Simulation summary

indium gallium oxide (amorphous, 1 In per 1 Ga), Ga atom (bonded to 5 O; 3.05 Å from the defect) at an O vacancy holding two H (charge +2; as one H on metal and a hydroxyl; the missing O was bonded to 3 Ga; nearest metals Ga at 1.9 Å, Ga at 2.0 Å, Ga at 2.4 Å, In at 3.3 Å and Ga at 3.3 Å) / HSE06 on r2SCAN geometries (remark: such values missed their lab check; a learned potential made the glass) / quadrupole coupling C_Q of ⁷¹Ga 18.9 MHz